{"formula": "dinickel germanide", "sg": "P6₃/mmc", "xc": "PBE", "electronic density of states near the Fermi level (within about 0.2 eV) [states/eV per atom]": 0.634}
{"formula": "Ta₃Ge₂Si₄", "sg": "C2", "case": "uniaxial [100] strain of +1%", "xc": "PET-OMat-S (machine-learned potential)", "mean atomic volume [Å3/atom]": 15.4}
{"formula": "AuIn", "sg": "R-3m", "xc": "PBEsol", "lattice parameter a [angstrom]": 3.603, "cell length c [angstrom]": 11.48, "calculated density [g/cm³]": 12.03, "mean NN distance [angstrom]": 2.827}
{"formula": "Li2SiO3", "sg": "Cmc21", "case": "-2.4% biaxial strain in the (001) plane", "xc": "rev-vdW-DF2", "m_h* (harmonic average over directions) [m_e]": 2.837, "strain energy [meV/atom]": 5.885, "average in-plane stress (tensile positive) [GPa]": -4.125}